Computed values

| crystal | symmetry | case | method | result | measured |
|---|---|---|---|---|---|
| 1T'-TaTe2 | C2/m | -3% isotropic strain within the (100) plane | rev-vdW-DF2 | average DOS within approximately ±0.2 eV of the Fermi level 0.372 states/eV per atom; strain energy per atom 12.49 meV atom⁻¹; mean in-plane stress (negative in compression) -2.721 GPa | - |
| AuGa4Pd3Sr2 | P-4m2 | - | mBEEF | average DOS within approximately ±0.2 eV of the Fermi level 0.495 states/eV per atom | - |
| CoPt | P4/nmm | - | LDA | average DOS within approximately ±0.2 eV of the Fermi level 1.071 states/eV per atom; ⟨vF⟩ 3.615 10⁵ m/s; spin polarisation near the Fermi level -35.09 %; arithmetic mean of the Voigt and Reuss shear moduli 119.5 GPa; isotropic Young's modulus in the Voigt–Reuss–Hill (VRH) scheme 313.3 GPa; C11 499.4 GPa | CoPt (phase not stated): Young's modulus = 196.13 GPa (tempered after quenching, partly ordered) |
| Se2TeZr | Pm | keeping the ZrTeS2 lattice | LDA | average DOS within approximately ±0.2 eV of the Fermi level 0.209 states/eV per atom | - |